Sr3Th2PuAs6 in C2/m
functional: r²SCAN+rVV10
m$_h$* (∥ b): 0.70 m0
effective mass of holes at 4° to the a-axis: 1.1 m0
hole effective mass at 4° from the c* axis: 1.4 m0

RbAuNpSe$_3$ in #63
functional: r²SCAN+rVV10
m*$_h$,a: 0.49 m0
effective mass of holes in the c direction: 1.5 m0
m$_h$* (∥ b): 44 m0

CaPtP$_2$O$_7$ in #74
functional: DFT (r2SCAN)
m*$_h$,a: 0.16 m0

Na2LiAgSe2 in Ibam
functional: DFT (r2SCAN)
effective mass of holes in the c direction: 0.39 m0
m*$_h$,a: 0.75 m0
m$_h$* (∥ b): 2.2 m0